Formula, Symmetry, Functional, "Electron λ_mfp (300 K, r2SCAN) [nm]"
orthorhombic In3Pd4Sr2, Cmce, "phonons alone in r2SCAN, at 300 K", 6.5
hexagonal NSb3Zr5, P6_3/mcm, "phonons alone in r2SCAN, at 300 K", 1.9
orthorhombic N5Sc4Ta, Immm, "phonons alone in r2SCAN, at 300 K", 5.1
orthorhombic Cu4SSe5, Pmmn, "phonons alone in r2SCAN, at 300 K", 2.2
Hf4AlC3, P63/mmc, "phonons alone in r2SCAN, at 300 K", 15.2
tetragonal Cd2Pt3, P4/m, "phonons alone in r2SCAN, at 300 K", 12.9
hexagonal CaIn2, P6_3/mmc, "phonons alone in r2SCAN, at 300 K", 29.5
orthorhombic CaLaNi, Cmcm, "phonons alone in r2SCAN, at 300 K", 3.3
tetragonal AlLa5Te4, I4/m, "phonons alone in r2SCAN, at 300 K", 7.7
Zr4Ga2S, C2/m, "phonons alone in r2SCAN, at 300 K", 3.9
ZrGeSi, C2/c, "phonons alone in r2SCAN, at 300 K", 9.6
rhombohedral C2Hf3N2Nb, R-3m, "phonons alone in r2SCAN, at 300 K", 4.8
orthorhombic HfIr2Si, Pnma, "phonons alone in r2SCAN, at 300 K", 2.6
tetragonal As2BaCu2, I4/mmm, "phonons alone in r2SCAN, at 300 K", 3.9
orthorhombic Cu4Si4Y3, Immm, "phonons alone in r2SCAN, at 300 K", 16.2
Tb2Rh4In3, Cmce, "phonons alone in r2SCAN, at 300 K", 4.3
L21 AlPd2Sc, -, "phonons alone in r2SCAN, at 300 K", 5.5
orthorhombic C4NbTa3, Cmmm, "phonons alone in r2SCAN, at 300 K", 3.6
orthorhombic Ge4Ho3Pd4, Immm, "phonons alone in r2SCAN, at 300 K", 3.4
tetragonal S4SiY5, I4/m, "phonons alone in r2SCAN, at 300 K", 8.1
tetragonal Ag3Mg, I4/mmm, "phonons alone in r2SCAN, at 300 K", 30.6
cubic Cu3Se4Ti, P-43m, "phonons alone in r2SCAN, at 300 K", 1.7
tetragonal Al5Co2Ta, I4/mmm, "phonons alone in r2SCAN, at 300 K", 42.5
CsCl-type LiAg, Pm-3m, "phonons alone in r2SCAN, at 300 K", 14.2
Ti2Nb2C3, C2/m, "phonons alone in r2SCAN, at 300 K", 7.7
orthorhombic Cu4Ge2Nd3Sn2, Immm, "phonons alone in r2SCAN, at 300 K", 16.4
Hf4C3N, C2/m, "phonons alone in r2SCAN, at 300 K", 15.3
rhombohedral InSb2Te4, R-3m, "phonons alone in r2SCAN, at 300 K", 1.5
hexagonal CuSb, P6_3/mmc, "phonons alone in r2SCAN, at 300 K", 7.4
orthorhombic CaGe2LiNi2, Pmn2_1, "phonons alone in r2SCAN, at 300 K", 9.5
orthorhombic Ni3Sn5Y2, Cmc2_1, "phonons alone in r2SCAN, at 300 K", 6.3
orthorhombic Ge5Ni3Pr2, Ibam, "phonons alone in r2SCAN, at 300 K", 8.4